Simulation summary

a-Ga-Zn-O (cation ratio Ga:Zn = 1:2), Zn atom (with a share of the trapped electrons; neighbours O at 1.86 and 1.99 Å; nearest metal Ga at 2.37 Å; 1.39 Å from the defect) at an O vacancy (charge 0; the missing O was bonded to 1 Ga and 3 Zn; nearest metals Zn at 1.4 Å, Ga at 1.7 Å, Zn at 2.5 Å, Zn at 2.7 Å and Zn at 2.8 Å) | r2SCAN (remark: not checked against measurements; a learned potential made the glass; with the core hole its sign may differ) | initial-state contribution to the Zn 1s binding energy shift from the average over Zn atoms in the defect-free film: 0.98 eV | Zn 1s binding energy shift in the initial-state approximation, relative to the same atom without the defect: 1.32 eV
amorphous oxide with a metal composition of In:Ga:Zn = 1:3:6, Zn atom (bonded to 5 O; 3.82 Å from the defect) at interstitial H (charge +1; as a hydroxyl; nearest metals Ga at 2.4 Å, Zn at 2.6 Å, Zn at 2.6 Å, Ga at 2.8 Å and Zn at 3.1 Å) | r2SCAN (remark: not checked against measurements; a learned potential made the glass; without the cell's charged background, about 0.2 eV higher per unit of positive charge; with the core hole its sign may differ) | initial-state contribution to the Zn 1s binding energy shift from the average over Zn atoms in the defect-free film: -0.35 eV | Zn 1s binding energy shift in the initial-state approximation, relative to the same atom without the defect: -0.02 eV
a-Ga-Zn-O (cation ratio Ga:Zn = 2:1), Zn atom (bonded to 4 O; 3.82 Å from the defect) at an O vacancy holding one H (charge -1; as H on metal; the missing O was bonded to 3 Ga; nearest metals Ga at 1.6 Å, Ga at 1.7 Å, Ga at 2.2 Å, Zn at 3.3 Å and Ga at 3.5 Å) | r2SCAN (remark: not checked against measurements; a learned potential made the glass; metals trap two of the electrons; without the cell's charged background, about 0.2 eV higher per unit of positive charge; with the core hole its sign may differ) | initial-state contribution to the Zn 1s binding energy shift from the average over Zn atoms in the defect-free film: -0.59 eV | Zn 1s binding energy shift in the initial-state approximation, relative to the same atom without the defect: -0.16 eV
a-In-Zn-O (cation ratio In:Zn = 1:2), Zn atom (bonded to 4 O; 3.32 Å from the defect) at interstitial H (charge -1; as H on metal; nearest metals In at 1.9 Å, In at 2.0 Å, Zn at 2.8 Å, In at 2.9 Å and Zn at 3.1 Å) | r2SCAN (remark: not checked against measurements; a learned potential made the glass; usually not the lowest form at this charge; without the cell's charged background, about 0.2 eV higher per unit of positive charge; with the core hole its sign may differ) | initial-state contribution to the Zn 1s binding energy shift from the average over Zn atoms in the defect-free film: -0.34 eV | Zn 1s binding energy shift in the initial-state approximation, relative to the same atom without the defect: -0.41 eV
a-In-Zn-O (cation ratio In:Zn = 1:5), Zn atom (bonded to 4 O; 3.19 Å from the defect) at interstitial H (charge -1; as H on metal; nearest metals Zn at 1.7 Å, Zn at 1.7 Å, Zn at 1.9 Å, Zn at 3.1 Å and Zn at 3.2 Å) | r2SCAN (remark: not checked against measurements; a learned potential made the glass; usually not the lowest form at this charge; without the cell's charged background, about 0.2 eV higher per unit of positive charge; with the core hole its sign may differ) | initial-state contribution to the Zn 1s binding energy shift from the average over Zn atoms in the defect-free film: 0.19 eV | Zn 1s binding energy shift in the initial-state approximation, relative to the same atom without the defect: 0.22 eV
a-In-Zn-O (cation ratio In:Zn = 1:3), Zn atom (neighbours O at 1.86, 1.89 and 1.94 Å; nearest metal Zn at 3.04 Å; 2.13 Å from the defect) at an O vacancy (charge +2; the missing O was bonded to 1 In and 3 Zn; nearest metals Zn at 2.1 Å, Zn at 2.1 Å, In at 2.5 Å, Zn at 2.8 Å and In at 3.3 Å) | r2SCAN (remark: not checked against measurements; a learned potential made the glass; without the cell's charged background, about 0.2 eV higher per unit of positive charge; with the core hole its sign may differ) | initial-state contribution to the Zn 1s binding energy shift from the average over Zn atoms in the defect-free film: 1.12 eV | Zn 1s binding energy shift in the initial-state approximation, relative to the same atom without the defect: 0.87 eV
a-InGaZnO<sub>4</sub> (cooling rate 3 K/ps), Zn atom (bonded to 4 O; to 5 O without the defect; 2.33 Å from the defect) at an O vacancy (charge 0; the missing O was bonded to 2 In and 2 Zn; nearest metals In at 1.9 Å, In at 1.9 Å, Zn at 2.2 Å, Zn at 2.3 Å and Ga at 3.4 Å) | r2SCAN (remark: not checked against measurements; a learned potential made the glass; with the core hole its sign may differ) | initial-state contribution to the Zn 1s binding energy shift from the average over Zn atoms in the defect-free film: 0.17 eV | Zn 1s binding energy shift in the initial-state approximation, relative to the same atom without the defect: 0.62 eV
amorphous Ga-Zn oxide (Ga:Zn = 1:1), Zn atom (bonded to 5 O; to 4 O without the defect; 3.59 Å from the defect) at interstitial H (charge -1; as a hydroxyl; nearest metals Zn at 2.4 Å, Ga at 2.5 Å, Ga at 2.6 Å, Zn at 2.7 Å and Ga at 3.0 Å) | r2SCAN (remark: not checked against measurements; a learned potential made the glass; metals trap two of the electrons; includes a lasting rearrangement of the glass; without the cell's charged background, about 0.2 eV higher per unit of positive charge; with the core hole its sign may differ) | initial-state contribution to the Zn 1s binding energy shift from the average over Zn atoms in the defect-free film: 0.39 eV | Zn 1s binding energy shift in the initial-state approximation, relative to the same atom without the defect: 0.12 eV